First-principles data

Task: estimate the GGA-PBEsol result for Si on the Fe site (SiFe) in L12 FePt3 (1 in every 8 substituted) (remark: not the ground state).
Answer: substitution energy -0.65 eV

Q: What does PET-OMat-S (machine-learned potential) give for Zr substituting for Sc in Sc2IrCu [Fm-3m] (1 in 16)?
A: The substitution energy is 0.20 eV.

Task: estimate the HSE result for Sn on the In site (SnIn) (site 1 of 2) in Au12CuIn3 [P4/mmm, tetragonal] (1 in every 6 substituted).
Answer: substitution energy 0.58 eV

Task: estimate the r²SCAN result for Pb on the In site (PbIn) (site 1 of 3) in Sr2In3 [C2/m, monoclinic] (1 in every 18 substituted).
Answer: substitution energy -0.23 eV

Task: estimate the r2SCAN+rVV10 result for F on the C site (FC) in rhombohedral Ni3C (1 in every 8 substituted).
Answer: substitution energy 0.45 eV

Q: What does MACE-MPA-0 (machine-learned potential) give for Sr substituting for Rb in vacancy-ordered double perovskite Rb2SnCl6 [Fm-3m] (1 in 8)?
A: The substitution energy is -1.93 eV.

Task: estimate the DFT-LDA result for Sb on the S site (SbS) in Mg4STe3 [Pmn2_1, orthorhombic] (1 in every 4 substituted) (remark: doubtful: it includes the strain energy of another functional's geometry).
Answer: substitution energy 3.81 eV

Task: estimate the rVV10 result for Bi on the Zr site (BiZr) in ZrS3 [P2_1/m, monoclinic] (1 in every 8 substituted).
Answer: substitution energy 5.12 eV